First-principles data

Within r²SCAN+rVV10, Ta2Co7 (C2/m) is found to have a computed bandgap energy of 0.00 eV.

Within HSE06, monoclinic SrGaTaO5 (C2/c, no. 15) is found to have a computed bandgap energy of 5.22 eV.

Within HSEsol, trigonal Sr3PbSn2O9 (P-3m1, no. 164) is found to have a computed bandgap energy of 1.75 eV.

Within LDA (VWN), tetragonal Pb2CdH6 (I4/mmm, no. 139) is found to have a computed bandgap energy of 0.00 eV.